Computed values

Cs2TlCl5 [I4mm], (100) surface, 11.6 Å film; DFT-PBEsol; surface energy 0.09 J/m²
monoclinic Rb2TiBr4I2 (0 1 0) surface [No. 12], 7.5 Å slab; DFT-PBEsol; surface energy 0.07 J/m²
rhombohedral BeZn4S3Te2 (11-20) surface [No. 160], 5.9 Å slab; HSE12s (remark: doubtful: it includes the strain energy of another functional's geometry); surface energy 0.22 J/m²
hexagonal VRu3 (0001) surface [No. 194], 6.3 Å slab; r2SCAN+SOC; surface energy 2.51 J/m²
trigonal RaPbTeO6 (11-20) surface [No. 149], 5.5 Å slab; GAM (remark: doubtful: it includes the strain energy of another functional's geometry); surface energy 0.67 J/m²
monoclinic Ba2Ag2Sn (0 1 0) surface [No. 15], 6.3 Å slab; r2SCAN+D3(BJ) (remark: doubtful: it includes the strain energy of another functional's geometry); surface energy 0.78 J/m²
tetragonal CaLa4Au5 (1 0 1) surface [No. 123], 10.8 Å slab; DFT (LDA) (remark: doubtful: it includes the strain energy of another functional's geometry); surface energy 1.11 J/m²
MgHf2Ni4Al [P-3m1], (11-20) surface, 10.3 Å film; DFT-PBEsol; surface energy 1.97 J/m²